We ran r2SCAN with spin–orbit coupling on the potassium sodium palladium chloride KNaPdCl6 (space group No. 149) and found that its VB spin splitting is 27 meV and its spin splitting ΔCB is 5 meV.
We ran r2SCAN with spin–orbit coupling on C17H17O5P (space group No. 4) and found that its VB spin splitting is 0.00 meV and its spin splitting ΔCB is 0.00 meV.
We ran r2SCAN with spin–orbit coupling on the rubidium hafnium bromide RbHf2Br9 (space group No. 13) and found that its VB spin splitting is 0.00 meV, its valence-band spin-splitting constant is 0.00 eV Å, its spin splitting ΔCB is 0.00 meV and its spin-splitting coefficient αCB is 0.00 eV Å.
When Na3SiS3 (space group No. 14) is calculated with r2SCAN with spin–orbit coupling, the VB spin splitting is 0.00 meV, the valence-band spin-splitting constant is 0.00 eV Å, the spin splitting ΔCB is 0.00 meV and the spin-splitting coefficient αCB is 0.00 eV Å.